{"compound": "hydroxylated α-cristobalite SiO2(101) (single silanols, 4.9 OH/nm²)", "system": "Si atom (in H2ISi; bonded to 2 H and I, and to O of the surface) of the adsorbed product of the step O-H* + SiH2I2 → O-SiH2I* + HI, coverage 0.61 per nm²", "method": "PBEsol ΔSCF on r²SCAN+rVV10 geometries", "remark": "its lab check passed, but had no case like this; the product may have lower forms", "Si 2p3/2 core ionization energy (relative to the vacuum level of the surface with no adsorbate, calibrated using one experimental peak) [eV]": 107.72, "Si 2p3/2 binding energy shift relative to the substrate peak [eV]": -0.68}
{"compound": "Si(100)-(2×1), with one NH2 and one H on each dimer, and every NH2 on the same side of the row", "system": "surface Si atom (bonded to H and 3 Si; 1.7 Å below the surface's top heavy atom; one of 4 alike)", "method": "HSE06 ΔSCF on r²SCAN+rVV10 geometries", "Si 2p3/2 core ionization energy (vacuum-level reference, calibrated using one measured peak) [eV]": 103.63, "Si 2p3/2 binding energy shift relative to the substrate peak [eV]": 0.27}